First-principles data

Crystal & System & Functional & Remark & E(slab with both reactants co-adsorbed) − E(slab) − ΣE(isolated molecules) [eV] & E$_{rxn}$ (non-interacting products minus non-interacting reactants) [eV] & E(separated products) − E(separated reactants) at the best site found [eV] & Energy change on forming the adsorbed products from the separated reactants [eV] & E$_{des}$ of the gaseous product [eV] \\
\hline
(101)-oriented α-cristobalite SiO$_{2}$ with 4.9 single surface silanol groups per square nanometer & etch step (*NH)2(*O)SiF + HF(g) + H2O(g) → (*NH)2SiF2 + *OH + H2O(g) (HF breaking the Si-O back bond, with H2O as the proton's relay; NH in place of two of the site's O neighbours), cell area 1.63 nm² & rev-vdW-DF2//r2SCAN+rVV10 & not checked against measurements & -1.24 & -0.04 & -0.17 & -0.74 & 0.71 \\